Computed values

Formula & System & Functional & Remark & log10 uptake rate on W(110) minus log10 uptake rate on ZnO at 350 °C \\
\hline
bare W(110) versus hydroxylated wurtzite ZnO(0001), with 5.6 bridging OH per nm² & initial uptake of tetrakis(dimethylamido)hafnium after the inhibitor (dimethylamino)trimethylsilane (100 Pa; a full layer wherever it stays), precursor at 10 Pa & transition-state theory on optB88-vdW//r²SCAN+rVV10 (no better than guessing on published processes) & r2SCAN+rVV10 missed its lab check on sticking probabilities; first steps on ideal surfaces, not a film's selectivity; this approach missed its lab check on selectivity; uptake on W(110) may be too high & -10.9 \\